HfV2MoO10 in Pmn2_1, No. 31 by G0W0 with the Bethe-Salpeter equation (from r2SCAN) (remark: estimated for the indirect exciton, with the direct one at 3.05 eV) -> calculated optical gap E_opt from G_0W_0 plus the Bethe-Salpeter equation 2.97 eV
Ba5MgSc2Mo2O15 in R-3m by HSE06 -> calculated minimum direct energy gap 3.43 eV, crystal density 6.02 g/cm³, energy above the lowest-energy combination of other phases 2 meV/atom
YFeO3 in P63cm by r2SCAN+U (remark: the magnetic order is undecided) -> magnetic moment per atom 0.00 Bohr magnetons per atom
Sn3SiO4(PO4)2 in P1 by r2SCAN -> G 48 GPa, Young modulus 111 GPa
CoCuBeSi in F-43m by r2SCAN -> largest local moment 0.66 μB, net magnetization 0.00 T, absolute value of the spin polarization at EF 0.00 %, energy of the lowest non-ferromagnetic order relative to the ferromagnetic state -19 meV per magnetic atom
LiIr4Bi12 in Im-3 by r2SCAN+rVV10 -> G 42 GPa, Young modulus 109 GPa
Ga3AsS3 in Pc, No. 7 by r2SCAN+rVV10 -> magnetic moment per atom 0.00 Bohr magnetons per atom
SbAs7S6 in Pm, No. 6 by r2SCAN+rVV10 -> magnetic moment per atom 0.00 Bohr magnetons per atom
La2CoRu in Amm2, No. 38 by r2SCAN -> calculated energy band gap 0.00 eV
CaBeO2 in P3_121, No. 152 by r2SCAN -> atomic volume 10.5 Å^3/atom
Zr2TaC2N in P-3m1, No. 164 by r2SCAN -> G 188 GPa, Young modulus 459 GPa
MgHfZr4N6 in C2/m, No. 12 by r2SCAN -> atomic volume 11.7 Å^3/atom
ordered GaSb0.5P0.5 in I-42d, No. 122 by r2SCAN+rVV10 -> elongation of the Wulff shape 1.04, particle flatness (Wulff model) 1, surface area fraction of the dominant form on the equilibrium crystal shape 54 %, area-averaged γ of the equilibrium crystal shape (ECS) 0.84 J m-2, formation energy of a 5 nm nanoparticle -0.166 eV atom⁻¹, particle sphericity from the Wulff construction 0.94
LiCuI2 in I-42d by r2SCAN -> G 9 GPa, Young modulus 24 GPa
TiPt5Ga in P4/mmm by r2SCAN -> incompressibility 217 GPa
InAl2As3 in Cmc2_1, No. 36 by r2SCAN -> formation energy -0.54 eV atom⁻¹